Q: What does one-shot HSE06 on r²SCAN+rVV10 orbitals and geometries give for a polar o-phase (Pca21) ZrO2 (111) film with 6 layers of metal ions and vacuum on both sides (polar axis c, with 1 × (OH⁻ added on the positive face and H⁺ added on the negative face), doped with 1 Ge for Zr per 46 Å² cell, dopants in the outermost cation layer at the polarization's positive face) (remark: not checked against measurements; sensitive to the arrangement of H; the k-mesh can miss a band edge)?
A: The ionization potential (IP) on the positive-polarization side is 7.21 eV, the ionization potential of the negatively polarized surface is 7.06 eV, the EA (positive polar face) is 1.98 eV, the χ (P⁻ surface) is 1.82 eV and the computed bandgap energy (counting any surface states) is 5.24 eV.

Q: What does r²SCAN+rVV10 give for a T-phase (P42/nmc) ZrO2 (001) film with 2 layers of metal ions and vacuum on both sides (Miller indices referred to a 3.6 × 3.6 × 5.2 Å cell, 2 H2O adsorbed per 26 Å² surface cell on each side) (remark: not checked against measurements; it may have no barrier to the lower form; sensitive to the arrangement of H; only metastable; the k-mesh can miss a band edge)?
A: The ionization potential (IP) at the face with the higher vacuum level is 5.85 eV, the ionization potential (IP) at the face with the lower vacuum level is 5.23 eV, the electron affinity χ on the side with the higher vacuum level is 1.57 eV, the χ (surface with lower E_vac) is 0.95 eV and the computed bandgap energy (counting any surface states) is 4.27 eV.

Task: estimate the r²SCAN+rVV10 result for a free-standing (001) slab of antipolar orthorhombic (Pbca) ZrO2 with 6 cation layers (indices based on a 10.1 × 5.3 × 5.1 Å unit cell, no adsorbates, 2 Y_Zr + 1 V_O per 53 Å² cell, dopants at the slab center) (remark: not checked against measurements; the doped film is only metastable; the k-mesh can miss a band edge).
Answer: ionization potential (IP) at the face with the higher vacuum level 6.96 eV, ionization potential (IP) at the face with the lower vacuum level 6.54 eV, electron affinity χ on the side with the higher vacuum level 3.10 eV, χ (surface with lower E_vac) 2.68 eV and computed bandgap energy (counting any surface states) 3.86 eV

Q: What does one-shot HSE06 on r²SCAN+rVV10 orbitals and geometries give for a free-standing (-111) slab of monoclinic (P21/c) ZrO2 with 6 cation layers (with 2 H2O taken up on each face, doped with 1 Al for Zr and 1 interstitial H per 44 Å² cell, dopants in the middle layers) (remark: not checked against measurements; sensitive to the arrangement of H; the k-mesh can miss a band edge)?
A: The ionization potential (IP) at the face with the higher vacuum level is 7.35 eV, the ionization potential (IP) at the face with the lower vacuum level is 7.10 eV, the electron affinity χ on the side with the higher vacuum level is 2.03 eV, the χ (surface with lower E_vac) is 1.78 eV and the computed bandgap energy (counting any surface states) is 5.32 eV.

Task: estimate the one-shot HSE06 on r²SCAN+rVV10 orbitals and geometries result for free-standing GaN(110) film, zinc blende (F-43m), 10 cation layers (2×2 slab with H2O adsorbed on both sides, 3 per 57 Å² on each, indexed to a 4.5 × 4.5 × 4.5 Å cell) (remark: this method missed its lab check; sensitive to the arrangement of H; the k-mesh can miss a band edge).
Answer: ionization energy from the bulk VBM averaged over both surfaces 6.45 eV

Q: What does r²SCAN+rVV10 give for a free-standing (001) slab of monoclinic (P21/c) ZrO2 with 6 cation layers (2×1 cell, bare, 1 Ca on Zr sites and 1 O vacancy per 54 Å² cell, dopants in the middle layers) (remark: not checked against measurements; the doped film is only metastable; the k-mesh can miss a band edge)?
A: The ionization potential (IP) at the face with the higher vacuum level is 8.14 eV, the ionization potential (IP) at the face with the lower vacuum level is 7.70 eV, the electron affinity χ on the side with the higher vacuum level is 4.30 eV, the χ (surface with lower E_vac) is 3.86 eV and the computed bandgap energy (counting any surface states) is 3.84 eV.

Q: What does one-shot HSE06 on r²SCAN+rVV10 orbitals and geometries give for a free-standing (001) film of 6 cation layers cut from monoclinic (P21/c) Hf0.5Zr0.5O2 (Hf and Zr in alternate planes, 2×1 cell, bare, doped with 1 Y for Hf and 1 interstitial H per 53 Å² cell, dopants in the second cation layer at the face with the lower vacuum level before doping) (remark: not checked against measurements; includes a move of the H to the surface; the k-mesh can miss a band edge)?
A: The ionisation energy at the face with the higher vacuum level before doping is 8.86 eV, the ionization potential, face with the lower vacuum level before doping is 7.00 eV, the EA, face with the higher undoped vacuum level is 3.81 eV, the electron affinity of the surface that had the lower vacuum level before doping is 1.95 eV and the computed bandgap energy (counting any surface states) is 5.05 eV.

Task: estimate the r²SCAN+rVV10 result for a freestanding (110)-oriented rutile SnO2 (P42/mnm) film 6 cation layers thick (2×1 cell, bare, 2 In and 1 V_O per 43 Å² cell with In substituted for Sn, dopants in the outermost cation layer) (remark: not checked against measurements; the k-mesh can miss a band edge).
Answer: IP (surface near the dopants) 6.62 eV, IE (face away from the dopants) 7.45 eV, electron affinity of the surface near the dopants 5.60 eV, electron affinity of the far surface 6.43 eV and computed bandgap energy (counting any surface states) 1.02 eV

Q: What does one-shot HSE06 on r²SCAN+rVV10 orbitals and geometries give for a free-standing (101) film of 6 cation layers cut from rutile (P42/mnm) GeO2 (2×1 cell, with 5 HF taken up on each face per 46 Å² cell) (remark: not checked against measurements; some molecules are loosely bound and turn easily; sensitive to the arrangement of H; the k-mesh can miss a band edge)?
A: The ionization potential (IP) at the face with the higher vacuum level is 9.11 eV, the ionization potential (IP) at the face with the lower vacuum level is 8.60 eV, the electron affinity χ on the side with the higher vacuum level is 5.00 eV, the χ (surface with lower E_vac) is 4.48 eV and the computed bandgap energy (counting any surface states) is 4.12 eV.

Q: What does r²SCAN+rVV10 give for a polar o-phase (Pca21) Hf0.5Zr0.5O2 (001) film with 6 layers of metal ions and vacuum on both sides (polar axis c, Hf and Zr in alternating planes, 1×2 cell, with 2 OH⁻ on the positive face and 2 H⁺ on the negative face, doped with 2 Nd for Hf and 1 O vacancy per 53 Å² cell, dopants in the middle layers) (remark: not checked against measurements; the doped film is only metastable; sensitive to the arrangement of H; the k-mesh can miss a band edge; 4f levels left out)?
A: The ionization potential (IP) on the positive-polarization side is 6.78 eV, the ionization potential of the negatively polarized surface is 6.99 eV, the EA (positive polar face) is 2.66 eV, the χ (P⁻ surface) is 2.86 eV and the computed bandgap energy (counting any surface states) is 4.13 eV.

Task: estimate the one-shot HSE06 on r²SCAN+rVV10 orbitals and geometries result for a free-standing (101) film of 6 cation layers cut from tetragonal (P42/nmc) Hf0.5Zr0.5O2 (indexed on a 3.6 × 3.6 × 5.2 Å cell, Hf and Zr in alternate planes, bare, doped with 2 Ga for Hf and 1 O vacancy per 45 Å² cell, dopants in the middle layers) (remark: not checked against measurements; the doped film is only metastable; the k-mesh can miss a band edge).
Answer: ionization potential (IP) at the face with the higher vacuum level 7.88 eV, ionization potential (IP) at the face with the lower vacuum level 7.78 eV, electron affinity χ on the side with the higher vacuum level 2.88 eV, χ (surface with lower E_vac) 2.79 eV and computed bandgap energy (counting any surface states) 4.99 eV

Task: estimate the r²SCAN+rVV10 result for a T-phase (P42/nmc) HfO2 (112) film with 8 layers of metal ions and vacuum on both sides (Miller indices referred to a 3.6 × 3.6 × 5.2 Å cell, 1 NH3 adsorbed per 36 Å² surface cell on each side) (remark: not checked against measurements; it may have no barrier to the lower form; sensitive to the arrangement of H; only metastable; the k-mesh can miss a band edge).
Answer: ionization potential (IP) at the face with the higher vacuum level 6.11 eV, ionization potential (IP) at the face with the lower vacuum level 6.03 eV, electron affinity χ on the side with the higher vacuum level 2.27 eV and χ (surface with lower E_vac) 2.19 eV